Computed values

Sr3FeGe2O9 (space group P-3m1) by r2SCAN+U => DOS at E$_F$ 0.19 per eV per atom
ordered CaNi$_2$Sb$_{1.5}$As$_{0.5}$ (space group P$\bar{4}$m2) by DFT (r2SCAN) => DOS at E$_F$ 0.52 per eV per atom
TiNbC$_2$ (space group P4/mmm) by DFT (r2SCAN) => DOS at E$_F$ 0.30 per eV per atom
Bi$_2$In$_3$S$_7$ (space group Cmc2$_1$) by r2SCAN+rVV10 => DOS at E$_F$ 0.29 per eV per atom